Calculated properties

| Compound | Symmetry | Functional | Result |
|---|---|---|---|
| CaAlAsO | P6_3mc | SevenNet-l3i5 (machine-learned potential) | shear modulus (Hill average) 27.64 GPa; Young's modulus (Hill average) 71.10 GPa; elastic constant C11 110.7 GPa; elastic constant C12 50.33 GPa; elastic constant C13 30.48 GPa; elastic constant C33 72.49 GPa |
| ordered Hf0.5Ti3.5AlN3 | P3m1 | DFT-PBEsol | shear modulus (Hill average) 156.2 GPa; Young's modulus (Hill average) 375.4 GPa; elastic constant C11 422.8 GPa; elastic constant C12 106.8 GPa; elastic constant C13 113.8 GPa |
| In2Ga3AsSb4 | Imm2 | DFT-PBEsol | shear modulus (Hill average) 26.09 GPa; Young's modulus (Hill average) 66.64 GPa; Poisson's ratio (Hill average) 0.277; Vickers hardness (empirical estimate) 3.940 GPa; longitudinal speed of sound in a polycrystal 3.884 km/s; transverse speed of sound in a polycrystal 2.157 km/s |
| Cu3SbTe4 | I-42m | PET-OMAD-S (machine-learned potential) | shear modulus (Hill average) 17.11 GPa; Young's modulus (Hill average) 46.50 GPa; elastic constant C11 71.31 GPa; elastic constant C12 47.57 GPa; elastic constant C13 46.94 GPa; elastic constant C33 68.67 GPa |
| KBaMo6Te6 | P-6 | DFT-r2SCAN | shear modulus (Hill average) 25.11 GPa; Young's modulus (Hill average) 62.55 GPa; energy of mixing from BaMo3Te3 and KMo3Te3 in the P63/m structure -6.452 meV/atom; Poisson's ratio (Hill average) 0.245; longitudinal speed of sound in a polycrystal 3.329 km/s; transverse speed of sound in a polycrystal 1.933 km/s |
| MgBiS2Br | C2/m | PET-OMat-S (machine-learned potential) | shear modulus (Hill average) 20.13 GPa; Young's modulus (Hill average) 50.09 GPa; Poisson's ratio (Hill average) 0.244; longitudinal speed of sound in a polycrystal 3.414 km/s; transverse speed of sound in a polycrystal 1.986 km/s; elastic Debye temperature 225.7 K |
| MgV2O2F8 | C2/m | MACE-MPA-0+D3(BJ) (machine-learned potential) | shear modulus (Hill average) 10.61 GPa; Young's modulus (Hill average) 26.02 GPa; Poisson's ratio (Hill average) 0.226 |
| InGa2BNP3 | P1 | MACE-MPA-0 (machine-learned potential) | shear modulus (Hill average) 33.67 GPa; Young's modulus (Hill average) 88.11 GPa; highest zone-centre vibration of the computed cell 586.3 cm⁻¹; energy of mixing from Ga3BNP3 and In3BNP3 in the Cm structure 17.58 meV/atom; Poisson's ratio (Hill average) 0.308; longitudinal speed of sound in a polycrystal 5.162 km/s |